Within MACE-MPA-0 (machine-learned potential), Ta2NbAsP2 (space group Amm2, orthorhombic) is found to have a formation energy of -0.80 eV/atom.
Within DFT-PBEsol, Ca2BiAsO6 (space group Cmc21, orthorhombic) is found to have a formation energy of -2.20 eV/atom.
Within DFT-r2SCAN, W4Re3MoSn4 (space group Amm2, orthorhombic) is found to have a formation energy of 0.10 eV/atom.
Ag5Cu4 (space group Fmm2, orthorhombic) was studied in DFT (LDA) (remark: doubtful: it includes the strain energy of another functional's geometry), where its formation energy equals 0.13 eV/atom.
Li2Ga2Se3S (space group C2, monoclinic) was studied in PET-MAD-S 1.6+D3(BJ) (machine-learned potential), where its formation energy equals -1.12 eV/atom.
TiCo3Al2 (space group P4/mmm, tetragonal) was studied in DFT-PBEsol, where its formation energy equals -0.57 eV/atom.
LuGaO3 (space group R-3c, rhombohedral) was studied in DFT-PBEsol, where its formation energy equals -2.68 eV/atom.
Mg8Ru4Al3In (space group Imm2, orthorhombic) was studied in DFT-PBEsol, where its formation energy equals -0.13 eV/atom.